Simulation summary

Li2BiNbO6 [R3] / SevenNet-0 (machine-learned potential) / lowest optical phonon frequency at Γ (imaginary shown as negative): 135.0 cm-1
ordered LiTa0.5Nb0.5O3 [R3], biaxial ε∥ = -1%, (0001) plane / SevenNet-0 (machine-learned potential) / average volume per atom: 10.8 Å^3/atom
AlB2-type YB2 [P6/mmm] / PBE+rVV10L / density of states within about 0.2 eV of the Fermi energy: 0.323 states/eV per atom / average band velocity magnitude at EF: 6.088 10⁵ m/s
WTe2, 2D slab / SCAN / electron affinity χ: 3.60 eV
SrCu2O3 [Cmmm], at p = 1.5 GPa / r2SCAN (remark: without LO-TO splitting) / top zone-centre optical mode: 606 cm-1
H2HfWO6 [R-3] / revPBE / computed min. direct gap: 2.613 eV
Hf5CAs4 [R-3m] / PBEsol / E_form: -0.92 eV per atom
Li4Rh2MgPb [R3m] / PBEsol / E_form: -0.24 eV per atom